Computed values

r2SCAN run on monoclinic LiP3H2 (space group P2_1/c, No. 14) finished: V/N = 17.6 Å^3/atom
r2SCAN+rVV10 run on ZnMnF6 (space group R-3) finished: V/N = 11.2 Å^3/atom
HSE06 run on monoclinic Ti9Hf2SbO24 (space group P2, No. 3) finished: calculated energy gap = 2.12 eV
r2SCAN run on orthorhombic Ni2SiP (space group Pbcm, No. 57) finished: density = 5.92 g/cm³, energy relative to competing phases = 60 meV/atom, cohesive energy per atom = 4.76 eV per atom, electronic DOS g(EF) = 0.53 per eV per atom
r2SCAN+rVV10 run on monoclinic NaOH·H2O (space group P2_1/c, No. 14) finished: bulk modulus = 26 GPa
r2SCAN run on cubic SnFeHf (space group F-43m, No. 216) finished: formation energy per atom = -0.14 eV per atom
r2SCAN run on rhombohedral RhInNi2O6 (space group R3, No. 146) finished: density = 6.92 g/cm³, energy relative to competing phases = 88 meV/atom, cohesive energy per atom = 4.59 eV per atom, electronic DOS g(EF) = 0.28 per eV per atom
rev-vdW-DF2 run on orthorhombic CuLiRb2SeS (space group Pmm2, No. 25) finished: calculated energy gap = 0.90 eV
r2SCAN+rVV10 run on tetragonal Sn2KRb (space group I4_1/acd, No. 142), (310) surface plane (remark: may be polar) finished: E_surf = 0.38 J/m^2
r2SCAN run on orthorhombic AlZn2Ni4Ge (space group Pmmm, No. 47) finished: bulk modulus = 176 GPa
r2SCAN run on triclinic Dy2Ge3O9 (space group P-1, No. 2) finished: V/N = 11.5 Å^3/atom
r2SCAN run on rhombohedral TcMgSi62 (space group R3m, No. 160) finished: V/N = 19.9 Å^3/atom
r2SCAN run on trigonal Zr2O (space group P-31m, No. 162) finished: density = 6.91 g/cm³, energy relative to competing phases = -3 meV/atom, cohesive energy per atom = 6.73 eV per atom, electronic DOS g(EF) = 0.33 per eV per atom
r2SCAN run on monoclinic RhRu3 (space group P2_1/m, No. 11) finished: formation energy per atom = 0.00 eV per atom
r2SCAN run on rhombohedral In2O3 (space group R-3, No. 148) finished: elastic shear modulus = 62 GPa, elastic modulus = 165 GPa; vs observed: In2O3 (phase not stated): Young's modulus = 160.03 GPa (film, 298 K, crystallised by plasma bombardment at -800 V bias, on glass, 30 nm indentation depth, nanoindentation)
r2SCAN, with faces that a learned potential relaxed and DFT didn't run on tetragonal Re3MoRu4Sr5Rb3O32 (space group P-4, No. 81) finished: nanoparticle formation energy ΔEf at a size of 5 nm, using slab models relaxed only with a machine-learned interatomic potential = -1.954 eV per atom